Calculated properties

Crystal; System; Theory; Remark; log10 of the probability of reaction per impinging gas molecule at 300 °C, provided the layer does not block it
reaction Ru(PhEt)(chd)* → Ru(chd)* + PhEt* on Ru(0001) precovered with 3.8 NH per nm²; 1.59 nm² cell, PhEt: ethylbenzene, chd: 1,3-cyclohexadiene; harmonic transition-state theory on RPBE//rev-vdW-DF2; "any barrier to entering the layer is left out; may be too fast, as any rise to the separated fragments isn't counted"; -25.8
loss of one H atom from adsorbed Ir(CH₂CHCH₂)₃ to the Ir(211) surface, leaving Ir(CH₂CHCH₂)₂(CH₂CHCH)* and H*, at a CO precoverage of 7.7 per nm²; supercell area of 1.82 nm²; harmonic transition-state theory on RPBE//rev-vdW-DF2; "any barrier to entering the layer is left out; may be too fast, as any rise to the separated fragments isn't counted"; -27.6